When KCrAs2O7 in C2 is calculated with PBE+U, the maximum local spin moment is 2.829 μ_B.
We ran PBE on trigonal NbTaN2 in P-3m1 and found that its formation energy per atom is -0.96 eV/atom.
We ran r2SCANh on orthorhombic sodium trisulfide in Cmc2_1 (with the lattice vectors of Na2Se3) and found that its calculated energy gap is 2.04 eV.
We ran r2SCAN on tetragonal YIn4N5 in I4/mmm and found that its D_calc is 7.852 g/cm3, its mean nearest-neighbor separation is 2.293 angstrom, its unit cell dimension a is 3.352 angstrom, its c-axis lattice parameter is 23.28 angstrom and its average distance from the In site to its 6 nearest neighbors is 2.349 angstrom.